Simulation summary

K2Pd2PtTe4 [C2/m]; PBEsol; bulk elastic modulus 18 GPa
Hf4InN2Pt [P-6m2, no. 187]; PBEsol; bulk elastic modulus 179 GPa